Simulation summary

197Au Mössbauer spectroscopy of Ag2Au4Sb (I4/mmm) was studied in r2SCAN meta-GGA, where its quadrupolar splitting for Au equals 0.71 mm/s, its main component V_zz of the EFG tensor at Au equals 6.31 ×10²¹ V/m² and its Au quadrupolar asymmetry parameter η_Q equals 0.64. K4AmF10 (C2/m) was studied in r2SCAN meta-GGA, where its unsigned on-site spin magnetic moment (Am, w/ SOC) equals 3.58 Bohr magnetons.